crystal & space group & case & method & remark & result \\
\hline
bare TiN(100) & - & reaction [C4H9O3P]H* + Mo(NtBu)2(NMe2)2 → [C4H9O3P]Mo(NtBu)2(NMe2)* + HNMe2 (Mo(NtBu)2(NMe2)2 = bis(tert-butylimido)bis(dimethylamido)molybdenum) at a full inhibitor layer of butylphosphonic acid (bound by BuPO3H2 → PC4H10O3* + ½ H2; 5.6 per nm²), less one molecule per cell,, 1.78 nm² cell, gas at 10 Pa & transition-state theory on r2SCAN+rVV10 & not checked against measurements; from a constrained structure, not a true saddle; with estimated vibrations & Arrhenius activation energy of the reaction from the adsorbed state (250 °C) 4.20 eV; log10 of the prefactor of the reaction from the adsorbed state in s⁻¹ (250 °C) 8.6; log10 of the rate constant of the reaction from the adsorbed state in s⁻¹ (250 °C) -31.9; log10 of the reaction probability per collision (250 °C) -45.8 \\
HfO$_2$/Si(001) stack & - & Si dangling bond (backed by three Si) with added Cl (charge 0; 0.3 Å into the amorphous HfO2 from the interface; nearest its centre are Cl at 1.0 Å, Si at 1.0 Å and Si at 2.6 Å) in a stack & PBEsol on HSE06 geometries & atoms' shifts narrowly missed their lab check; one small model of the interface & initial-state O 1s binding-energy shift caused by the defect (one atom 3.5 Å from the defect's centre) -0.07 eV; initial-state O 1s binding-energy shift caused by the defect (one atom 3.8 Å from the defect's centre) -0.02 eV; initial-state Si 2p binding-energy shift caused by the defect (one atom 3.9 Å from the defect's centre) -0.02 eV; initial-state Hf 4f binding-energy shift caused by the defect (one atom 3.9 Å from the defect's centre) 0.00 eV; initial-state O 1s binding-energy shift caused by the defect (one atom 3.9 Å from the defect's centre) -0.01 eV; initial-state Si 2p binding-energy shift caused by the defect (one atom 4.1 Å from the defect's centre) 0.02 eV \\
bare Mo(110) substrate & - & ordered monolayer of the alcohol C12H26O (R-OH → RO* + ½ H2, R = dodecyl), coverage 3.58 molecules nm⁻², 1 per surface cell & r2SCAN+rVV10 on rev-vdW-DF2 geometries & this kind of calculation missed its lab check; such changes were mostly too negative & change in work function on coating -1.73 eV \\
monoclinic HfO$_2$ & #14 & N$_{O}$-Mg$_{Hf}$, minimum-energy configuration at every charge state & HSE06 & the supercell may bias an open shell's anisotropy; a charge isn't stable at this strain; not checked against measurements & transition level above the valence band top at -2% biaxial strain in the (001) plane (+2/+1) 2.084 eV \\
hydroxylated ($\bar{1}$11) surface of monoclinic ZrO$_2$, with 4.5 bridging OH groups per nm² & - & reaction O-H* + Ru(EtCp)2 → O-Ru(EtCp)* + EtCpH (Ru(EtCp)2 = bis(ethylcyclopentadienyl)ruthenium), surface cell area 1.33 nm² & rev-vdW-DF2//r2SCAN+rVV10 & not checked against measurements & reaction energy (from the separated reactants to the adsorbed products) 0.38 eV; reaction energy (from the separated reactants to the separated products) 1.92 eV; reaction energy (from the separated reactants to the separated products, with the surface annealed) 1.35 eV; desorption energy of the gaseous product 1.54 eV \\
WO3 & P21/c & Ta on W's site, in the growth that favours it most, with chemical potentials relative to the elements of -8.1 eV for Ta and -5.96 eV for W & r2SCAN with HSE06 band edges & not checked against measurements & formation energy with Fermi level at valence band top (charge +2) -0.15 eV; formation energy with Fermi level at valence band top (charge -1) 2.65 eV; formation energy with Fermi level in mid gap 1.10 eV \\
the gas-phase dissociative electron attachment e⁻ + In(C5Me5)Me2 → InMe2 + C5Me5⁻ & - & - & ωB97M-V//ωB97X-D3(BJ) & not checked against measurements & thermochemical threshold energy at 0 K 1.04 eV \\
β-Si$_3$N$_4$(0001) covered with NH$_2$ (6.0 nm⁻²) and NH (6.0 nm⁻²) & - & band of the Si-Cl stretch of Cl bonded to Si (mixed with the torsion of NH2 bonded to Si; skeletal bend at Si bonded to two C, Cl and N; one mode per cell) at the reacting site after the step N-H* + SiMe3Cl → N-SiMe2Cl* + CH4, 1.5 nm² surface cell & r2SCAN+rVV10 & such values missed their lab check in r2SCAN+rVV10; the product may have lower forms; less sure, as it couples to atoms that were held & harmonic wavenumber 460 cm-1; harmonic wavenumber with D in place of H 439 cm-1 \\
zinc-blende BP & F-43m & interstitial Li & HSE06 & a lower state may be missing; this method missed its lab check & highest stable charge 1 e; lowest stable charge 0.00 e \\
tetragonal BaTiO$_3$ & #99 & Mo$_{i}$ defect & HSE06 & the perfect host is probably unstable at 0 K; a lower state may be missing; this method missed its lab check on levels & zero phonon line (hole capture at charge +4) 1.81 eV; relaxation energy (hole capture at charge +4) 1.24 eV; mean phonon energy (hole capture at charge +4) 75 meV; classical barrier to nonradiative capture (hole capture at charge +4) 0.07 eV \\
a-InGaZnO (In:Ga:Zn = 5:1:6) & - & O atom (bonded to 4 Zn; 3.72 Å from the defect) at interstitial H (charge +1; as a hydroxyl; nearest metals Zn at 2.5 Å, Zn at 2.6 Å, In at 2.7 Å, In at 3.0 Å and Zn at 3.3 Å) & LAK on r2SCAN geometries & such values missed their lab check; a learned potential made the glass; the sign means little, as η is near 1 & quadrupole coupling C_Q of ¹⁷O -1.48 MHz \\
near-interfacial V_O in an amorphous HfO$_2$/Al$_2$O$_3$ bilayer, both layers amorphous & - & 1.9 Å into the amorphous HfO2 from interface 1, total charge 0, reaction: the O vacancy + H2 → 2 H on its cations & RPBE & one path at one site in one model; not checked against measurements & energy of the initial state relative to the neutral site alone and H2 in the gas 0.47 eV; energy of the transition state relative to the neutral site alone and H2 in the gas 0.56 eV; energy of the final state relative to the neutral site alone and H2 in the gas -0.66 eV \\
1T-HfS2 & P-3m1 & interstitial Si, with the pure elements as reservoirs & rev-vdW-DF2 with HSE06 band edges & a lower state may be missing; the guest may have taken a host atom's site; not checked against measurements & formation energy with Fermi level in mid gap 0.33 eV; most stable charge with Fermi level in mid gap 2 e \\
surface decomposition of CNH$_2$* to CNH* + H* on the Si termination of NiSi$_2$(111) & - & - & optB88-vdW//rev-vdW-DF2 & the same calculation in rev-vdW-DF2 missed its lab check & activation barrier from the adsorbed reactant 0.89 eV \\
MFM capacitor at V = 0 (film: Pca21 Hf$_{0.5}$Zr$_{0.5}$O$_2$ (111), both electrodes: Ru (0001)) & - & 6 cation planes thick, ordered alloy, hcp Ru strained to fit the film, abrupt single-domain model, polarization counted from cubic fluorite, with Ta in place of all the outermost cations and 1/2 O added for each outermost cation at its top interface & RPBE on r2SCAN+rVV10 geometries & not checked against measurements; such voltages were far off in lab checks, mostly with the wrong sign & built-in voltage (top electron barrier minus bottom, at zero displacement field) -0.54 V \\
t-phase HfO$_2$ (P42/nmc) with 6.25% Cd (cation-site basis) and 3.12% compensating O vacancies (O-site basis) & - & stress-free, Hf$_{30}$Cd$_2$O$_{62}$ SQS supercell, one configuration & r2SCAN & not checked against measurements; the tetragonal cell is distorted, and is tetragonal only on average & mean optical permittivity 4.67 \\
reaction CH3C* → CH3* + C* on Si-terminated hexagonal MoSi2(10-11) & - & - & r2SCAN+rVV10//rev-vdW-DF2 & the same calculation in rev-vdW-DF2 missed its lab check & activation barrier from the adsorbed reactant 2.00 eV \\
gas-phase DEA reaction CO(OH)$_2$ + e⁻ → HOCO$_2$ + H⁻ & - & parent molecule: carbonic acid & ωB97M-V//ωB97X-D3(BJ) & not checked against measurements & thermochemical threshold energy at 0 K 3.93 eV \\
CH3 adsorbed on bare Ir(111) & - & coverage 0.98 per nm², intact & r2SCAN+rVV10 & - & deformation energy of the surface 0.09 eV; deformation energy of the adsorbate 0.31 eV; interaction energy of the deformed adsorbate and surface -2.47 eV; nonlocal dispersion term of the adsorption energy -0.18 eV; zero-point energy change on adsorption 0.16 eV; highest harmonic wavenumber of the adsorbate 3105 cm-1 \\
gas-phase dissociative ionization e⁻ + GaH3(PMe3) → GaH3⁺ (as loosely held pieces) + PMe3 + 2 e⁻ & - & - & ωB97M-V//ωB97X-D3(BJ) & not checked against measurements & thermochemical threshold energy at 0 K 11.20 eV \\
m-phase HfO$_2$(010) film between TiN(001) contacts & - & mean line of the regular Ti atoms inside the electrode in a stack & r2SCAN ΔSCF & one small model of the interface; the stack has a lower, rebuilt form & core-level Ti 2p3/2 binding energy (from the Fermi level, calibrated to one measured line) 455.09 eV \\
clean ruthenium (0001) surface & - & (cyclopentadienyl)tris(dimethylamido)hafnium adsorbed on a full inhibitor layer of isopropanol (bound by iPrOH → C3H7O* + ½ H2; 3.8 per nm²), A = 1.57 nm², P = 10 Pa & transition-state theory on rev-vdW-DF2//r2SCAN+rVV10 & not checked against measurements; with estimated vibrations & log10 of the equilibrium fractional coverage by the intact molecule, ignoring reactions (250 °C) -10.9 \\
gaseous CHF2CHF2 & - & name: 1,1,2,2-tetrafluoroethane & r2SCAN-D4//ωB97X-D3(BJ) & not checked against measurements; the ion is at best metastable & adiabatic electron affinity (the anion is in loosely held pieces) -0.33 eV; anion vertical detachment energy (the anion is in loosely held pieces) 3.94 eV \\
CsK2 & P63/mmc & r2SCAN structure & PBEsol & - & ballistic conductance per area (across the (0001) plane) 0.204 ×10¹⁵ S/m²; ballistic conductance per area (across the (10-10) plane) 0.189 ×10¹⁵ S/m²; ballistic conductance per area (across the (11-20) plane) 0.189 ×10¹⁵ S/m²; ballistic conductance per area (across the (10-11) plane) 0.201 ×10¹⁵ S/m² \\
a-InGaZnO (In:Ga:Zn = 1:3:2) & - & Ga atom (bonded to 4 O at 1.81 to 1.85 Å), pristine, quenched model 7 & r2SCAN with semicore states & such values missed their lab check; a learned potential made the glass; the sign means little, as η is near 1 & quadrupole coupling C_Q of ⁷¹Ga -8.8 MHz \\
PFCl⁻ formation by electron attachment to gas-phase PFCl$_2$ with loss of a neutral chlorine atom & - & - & PBE0-D3(BJ)//ωB97X-D3(BJ) & not checked against measurements & thermochemical threshold energy at 0 K 2.36 eV \\
bare C54-TiSi2(001) & - & surface Ti atom (bonded to 8 Si, and to F of the adsorbate; 0.1 Å above the adsorbate-free surface's top heavy atom) beside intact adsorbed SiF4, coverage 0.64 per nm² & RPBE ΔSCF on r2SCAN+rVV10 geometries & its lab check passed, but had no case like this; the thin slab distorts; the surface is metastable, as it has a lower form; its calibration, in a metal, may not carry over; a bond of the surface opens & core-level Ti 2p3/2 binding energy (from the Fermi level, calibrated to one measured line) 454.18 eV \\
gas-phase dissociative ionization e⁻ + MoCpCl(CO)2 → MoCl(CO)2 + Cp⁺ + 2 e⁻ & - & - & r2SCAN-D4//ωB97X-D3(BJ) & not checked against measurements; a ground state's spin is unsure & thermochemical threshold energy at 0 K 12.07 eV \\
CuAu-ordered GaAlAs$_2$ & #115 & Li$_{i}$ defect, chemically ordered alloy & HSE06 + a hydrogenic model with r2SCAN's band mass & a lower state may be missing; this method missed its lab check & transition level above valence band (+1/0) 1.83 eV; transition level below conduction band (+1/0) 0.02 eV \\
Au_Se in free-standing monolayer InSe & - & - & rev-vdW-DF2 & the same atoms are lower as another defect; such values missed their lab check & transition level above valence band (+1/0) 1.05 eV; transition level below conduction band (+1/0) 0.41 eV; transition level relative to the vacuum level (+1/0) -5.11 eV \\
reaction of the H$_2$PO$_4$⁻ anion with Ge(OH)$_3$–OGe(OH)$_3$ (model compound for GeO$_2$) that cleaves the Ge–O linkage in water & - & 3 additional explicit water molecules, 1 M etchant, associative mechanism & LC-ωPBE-D3(BJ)/SMD//B3LYP-D4 & this method missed its lab check; the change with temperature is unreliable & log10 of the Eyring rate per bond in s⁻¹ (80 °C, 1 mol/L of etchant) 7.1; log10 of the Eyring rate per bond in s⁻¹ (160 °C, 1 mol/L of etchant) 6.0 \\
thermal ALD of PtSi on Si-terminated PtSi(011) (axes b < a < c) from Pt(CH3)2(cod), then SiH3Cl & - & doses: 10 Pa for 2 s then 100 Pa for 10 s, with 5 s purges, cod: 1,5-cyclooctadiene & a mean-field microkinetic model on rev-vdW-DF2 (worse than guessing on published processes) & this model missed its lab check; growth from the precursor alone may be false; the model has no sink for the precursor's carbon, so any that stays limits growth; some by-products' volatility is assumed; saturation is unsure, as dense layers rebuild the surface; no growth of PtSi, with solid SiC favoured; that may be false, as this functional puts deposition too far uphill; not yet steady & net Pt growth per cycle (100 °C) 0.00 atoms/nm²; net Si growth per cycle (100 °C) 0.00 atoms/nm² \\